## (OH + H)/Ge(100)-(2×1) with one pair on every dimer and all pairs oriented alike along the row, band of the rock of CH3 bonded to Si (mixed with the antisymmetric Si-C stretch of CH3 bonded to Si; the 2nd highest in wavenumber of 3 such; 2 modes per cell) at the reacting site after the step O-H* + SiMe3(NMe2) → O-SiMe3* + HNMe2, 1.3 nm² supercell
r2SCAN+rVV10 results
remark: the product may have lower forms
harmonic wavenumber of the band's lowest mode: 752 cm-1
harmonic wavenumber of the band's highest mode: 759 cm-1

## 3C-SiC crystal (F-43m) with 1.8×10²¹ gallium atoms per cubic centimeter incorporated on 3.7% of its carbon sites, without spin-orbit coupling, periodic arrangement of neutral dopant atoms, undoped bulk r2SCAN cell dimensions
HSE06 on r2SCAN geometries results
remark: not checked against measurements; the valence band edge is ill-defined
computed mean energy of the lowest minority-spin impurity band in the gap (above the valence band edge): 0.63 eV
computed bottom of the lowest minority-spin impurity band in the gap (above the valence band edge): 0.39 eV
computed top of the lowest minority-spin impurity band in the gap (above the valence band edge): 2.02 eV
filling of the lowest minority-spin impurity band in the gap: 88 %
share on Ga of the lowest minority-spin impurity band in the gap: 36 %
share on Ga's neighbors of the lowest minority-spin impurity band in the gap: 31 %

## gaseous IrH2Cl, name: chlorodihydridoiridium
binary-encounter-Bethe (BEB) theory on Hartree-Fock orbitals with an ωB97M-V threshold results
remark: not checked against measurements; Hartree-Fock's electronic state may differ from DFT's
electron-impact ionization rate coefficient (Maxwellian electrons, kT = 2 eV): 4e-16 m³/s
electron-impact ionization rate coefficient (Maxwellian electrons, kT = 3 eV): 2.8e-15 m³/s
electron-impact ionization rate coefficient (Maxwellian electrons, kT = 5 eV): 1.7e-14 m³/s
electron-impact ionization rate coefficient (Maxwellian electrons, kT = 10 eV): 8e-14 m³/s

## intermediate complex in the gas-phase insertion reaction of HfF4 with SiH2 forming Hf(SiH2F)F3, on the singlet surface, new bonds made with the old ones still present
ωB97X-D3(BJ) results
entropy at 298 K and 1 bar relative to the separated reactants: -144.9 J/(mol K)
Hf-H distance (additional bond between the two reactants): 2.18 Å
Hf-H Mayer bond order (additional bond between the two reactants): 0.23
total Hirshfeld charge on the first reactant's atoms: -0.08 e